DFT results

compound, symmetry, theory, calculated E_onset − Eg [eV], energy at which direct absorption first reaches 10 per micrometre [eV], 589 nm absorption coefficient due to k-conserving transitions [per μm], theoretical maximum power conversion efficiency of a 0.5 μm thick solar cell from direct absorption [%]
AsF12Na6, No. 2, r2SCAN shifted to the HSE06 gap, 0.00, 2.61, 0.00, 10.1
trimagnesium diarsenide (Mg3As2), No. 137, r2SCAN shifted to the HSE06 gap, 0.34, 3.21, 0.30, 15.8
LuGeTe3, P-31m, r2SCAN+rVV10 shifted to the HSE06 gap, 0.40, 2.25, 7.1, 20.5
C6H7IN2S, No. 2, r2SCAN+rVV10 shifted to the HSE06 gap, 0.11, 2.85, 0.00, 14.3